Crystal & Symmetry & Theory & Bulk modulus B_0 [GPa] & expt. \\
\hline
cubic niobium-tin & - & PBE & 164 & bulk modulus = 165 GPa (A15, 35 K, adiabatic) \\
LuCdAl & P63mc & r2SCAN & 74 & - \\
Ti3MoAl2 & P-3m1 & PBE & 138 & - \\
BeCr2O4 & Pnma & r2SCAN+U & 222 & - \\
Hg₂O (mercury(I) oxide) & P1̄, No. 2 & r2SCAN+rVV10 & 48 & - \\
YAl₄C₄ & P3̄m1, No. 164 & r2SCAN & 162 & - \\
V₂W₃C₅ & P6̄m2, No. 187 & r2SCAN & 354 & - \\
LiF (lithium fluoride) & Fm3̄m, No. 225 & r2SCAN & 78 & bulk modulus = 67.1 GPa (NaCl structure, 298 K, adiabatic) \\
Ta₂W₅Ni₂ & I4/mmm, No. 139 & r2SCAN & 278 & - \\
BaGe₇P₁₂ & R3̄, No. 148 & r2SCAN+rVV10 & 52 & - \\
lithium niobite (LiNbO₂) & - & r2SCAN & 159 & - \\
GdMgAu2 & P63/mmc & PBE & 80 & - \\
TlEuI3 & Cmcm & r2SCAN+rVV10 & 20 & - \\
SrHBr (strontium hydride bromide) & P4/nmm, No. 129 & r2SCAN & 36 & - \\
ZnNiGa₂S₄ & I4̄, No. 82 & r2SCAN & 84 & - \\
Pr₃Au₅In & P6₃/mcm, No. 193 & r2SCAN & 83 & - \\
RbInMo₂O₈ (rubidium indium molybdate) & P3̄m1, No. 164 & r2SCAN & 32 & - \\
germanium-I & - & r2SCAN+rVV10 & 74 & bulk modulus = 76.8 GPa \\
Sc₂Ni₂Pb & Cmmm, No. 65 & r2SCAN & 93 & - \\
Li₄GdHg₄ & I4/mmm, No. 139 & r2SCAN & 38 & - \\
Lu2ZrRh3 & P-3m1 & PBE & 133 & - \\
KGdPt₄ & F4̄3m, No. 216 & r2SCAN & 147 & - \\
ilmenite-type lithium metaarsenate & R3̄, No. 148 & r2SCAN & 105 & - \\
TiSiP & P4/nmm, No. 129 & r2SCAN & 144 & - \\
BeV₂O₄ & P2₁/c, No. 14 & r2SCAN+U & 212 & - \\
AlMoO4 & C2/m & r2SCAN & 257 & - \\
Hf₅Si₃ & P6₃/mcm, No. 193 & r2SCAN & 147 & - \\
BaRh₂SnGe & P4/nmm, No. 129 & r2SCAN & 95 & - \\
PaPtSn & F4̄3m, No. 216 & r2SCAN & 112 & - \\
TmIr₄B₄ & P4₂/nmc, No. 137 & PBE & 262 & - \\
Yb₄As₂O & I4/mmm, No. 139 & r2SCAN & 70 & - \\
Li₄Mo₃O₈ & R3m, No. 160 & r2SCAN & 141 & - \\